Computed values

Compound; Symmetry; System; Functional; Remark; Result
RhScSrS₄; P2₁/c; -; r²SCAN; -; calculated band gap 1.13 eV
Ag₂TeO₃; P2₁/c; (011) slab; r²SCAN; -; surface energy 0.31 J/m2
ZnRb₃SbSe; R3m; -; r²SCAN; -; formation energy -0.78 eV/atom
In₂CuNiCo₂Ti₂; P4/nmm; -; PBEsol; the magnetic order is undecided; magnetic moment 0.23 μB/atom
Fe₂NiLu₃O₉; Cc; -; r²SCAN+U; -; volume 11.9 Å³/atom
Y3NiO6; P21/c; -; r²SCAN+U; -; "density 5.15 g/cm³; energy above competing phases 57 meV/atom"
YLi; C2/m; -; r²SCAN; -; "density 2.91 g/cm³; energy above competing phases 22 meV/atom; cohesive energy 2.83 eV/atom; states at Fermi level 0.67 per eV per atom"
La3Pt2Au3Bi; P-62m; -; PBEsol; -; "shear modulus 28 GPa; Young's modulus 75 GPa"
La3Au4; R-3; -; r²SCAN; -; bulk modulus 75 GPa
Mn₂Na₂Si₂O₇; P2₁/c; -; r²SCAN+U; -; net moment per magnetic atom with spins free to turn 0.00 μB
CaCuMgVSe4; P21/m; -; r²SCAN; -; formation energy -1.25 eV/atom
Sr4Sb2O9; P21/c; -; r²SCAN; -; bulk modulus 105 GPa
BaTiO; P-1; -; r²SCAN; the magnetic order is undecided; "largest atomic moment 0.11 μB; magnetisation 0.03 T; size of the spin polarisation at Fermi level 20 %"
Si₅C₂O₁₄; P4̄n2; (001) slab, a different cut; r²SCAN; -; surface energy 1.39 J/m2
VMnF₄; Cmmm; -; r²SCAN+U; -; "density 3.91 g/cm³; energy above competing phases 3 meV/atom"
Sn₂CuO₃; P2₁/c; -; r²SCAN+rVV10; -; formation energy -1.39 eV/atom